First-principles data

[DFT-r2SCAN] CoReN2 in No. 187: density = 10.55 g/cm3, energy relative to the most stable decomposition products = 7 meV atom⁻¹, cohesive energy per atom = 5.50 eV/atom
[DFT-HSE06] Sr16Co7PdMo8O48 in No. 2: enthalpy of formation = -2.4 eV/atom
[DFT-r2SCAN] Nd4Cu3Sb8 in No. 111: enthalpy of formation = -0.8 eV/atom
[DD-r2SCANH with spin-orbit coupling] BaSr2CuSbTe2 in No. 194: calculated band-gap energy = 1.0 eV
[DFT-r2SCAN] Na2ThOs4Si2P2 in No. 139, face: (0 0 1): contribution of {001} to the surface area of the equilibrium crystal shape (ECS) = 68 %
[r2SCAN+rVV10] Ti2GeSe in No. 51: enthalpy of formation = -0.9 eV/atom
[DFT-r2SCAN] ThMg35B72 in Amm2: magnetization M = 0.0 Bohr magnetons per atom
[DFT-r2SCAN] ScAl7O12 in No. 7: density = 3.99 g/cm3, energy relative to the most stable decomposition products = 33 meV atom⁻¹, cohesive energy per atom = 6.51 eV/atom